First-principles data

r²SCAN+rVV10 predicts that the short-circuited RuO2(100)/Pca2_1-Hf0.5Zr0.5O2(001)/RuO2(100) heterostructure with each electrode terminated by its O plane (8 cation planes thick, ordered alloy, rutile RuO2 strained to fit the film, abrupt single-domain model, polarization counted from cubic fluorite, with 1/2 N added for each outermost cation at its top interface, polarized away from the top interface, planes counted from the interface that the polarization points away from) (remark: not checked against measurements) has a density of states at the Fermi level in cation plane 1 of 0.035 per eV per cation, a density of states at the Fermi level in cation plane 2 of 0.0027 per eV per cation, a density of states at the Fermi level in cation plane 3 of 0.00025 per eV per cation, a density of states at the Fermi level in cation plane 4 of 1.9e-05 per eV per cation, a density of states at the Fermi level in cation plane 5 of 1.5e-05 per eV per cation and a density of states at the Fermi level in cation plane 6 of 0.00016 per eV per cation.